Simulation summary

Compound & Space group & Theory & Formation energy per atom [eV/atom] \\
\hline
LaB$_{3}$C$_{3}$ & Cmme & r2SCAN & -0.3 \\
MgZn2Be3S6 & Pna21 & r2SCAN & -1.2 \\
CsNbTeO$_{6}$ & P312 & r2SCAN & -2.0 \\
K$_{6}$Ta$_{4}$O$_{13}$ & P4/mmm & HSE06 & -2.5 \\